{"formula": "a-HfO2 functionalized with OH at 6.7 groups/nm²", "case": "surface Hf atom (bonded to 6 O, and to N of the adsorbate; 3.0 Å below the adsorbate-free surface's top heavy atom) beside reacted Sn(NMe2)4 (turned into C8H25N4Sn (with H from the slab, on Hf and O)), coverage 0.84 per nm²", "xc": "r²SCAN on r²SCAN+rVV10 geometries", "remark": "one small patch, and a learned potential made the glass; other products may be lower", "Bader charge of Hf (ground state) [e]": 2.66, "Bader charge of Hf (with the core hole, counting its charge) [e]": 2.78}